Compound, Case, Functional, Remark, Quadrupole coupling C_Q of ⁷¹Ga [MHz]
amorphous InGaZnO4 of low density (4.75 g/cm³), "Ga atom (bonded to 4 O at 1.79 to 1.95 Å), defect-free, quenched sample 4", LAK on r²SCAN geometries, such values missed their lab check; a learned potential made the glass, -20.6